{"formula": "K3Ni2Cl2F5", "sg": "I4/mmm", "xc": "r2SCAN linear response", "width of the magnon spectrum calculated by linear response [meV]": 82, "Weiss temperature from linear-response exchange parameters [K]": -310, "spin-wave velocity vsw from linear-response theory [km/s]": 32.7, "mean-field T_N from linear-response exchange constants [K]": 304}
{"formula": "quadruple perovskite TbCu3Fe4O12", "xc": "r2SCAN linear response", "width of the magnon spectrum calculated by linear response [meV]": 99, "Weiss temperature from linear-response exchange parameters [K]": -866, "spin-wave velocity vsw from linear-response theory [km/s]": 31.0}
{"formula": "cubic RbNiF3", "xc": "r2SCAN linear response", "width of the magnon spectrum calculated by linear response [meV]": 98}
{"formula": "K5Co2Fe3O10", "sg": "I-42d", "xc": "r2SCAN linear response", "width of the magnon spectrum calculated by linear response [meV]": 193, "Weiss temperature from linear-response exchange parameters [K]": -1234, "spin-wave velocity vsw from linear-response theory [km/s]": 50.5}